First-principles data

CaCrAs2O7 in P21/c; r2SCAN+U; largest spin moment within a sphere: 3.08 μB; best other order less best altermagnet: -3.5 meV per magnetic atom
Ca2C3 in Fdd2; DFT-r2SCAN; nearest neighbours (C–C): 1.33 Å; nearest neighbours (Ca–C): 2.50 Å